HSE06 predicts that a Ta_Ga center in monoclinic gallium(III) oxide (charge +1, spin 1/2, on the Ga site with 6 O at a mean 2.00 Å, about Cs symmetry, nucleus: Ga with 6 O at 1.91 to 2.08 Å, 3.14 Å from the atom with the most spin, mean of 2 alike) (remark: sensitive to the k-mesh; the isotropic part lacks core polarization) has a smallest-magnitude principal value of the ⁶⁹Ga hyperfine tensor of 312 MHz, a ⁶⁹Ga A-tensor eigenvalue of intermediate magnitude of 314 MHz and a ⁶⁹Ga principal hyperfine coupling constant (largest in magnitude) of 322 MHz.